DFT results

When Ba$_2$Fe$_2$As$_4$O$_{11}$ (space group #140) is calculated with r²SCAN+U, the site magnetic moment (max.) is 3.72 Bohr magnetons, the magnetic polarization J is 0.00 T and the FM stabilisation energy against the most favourable competing order is -178 meV per magnetic atom.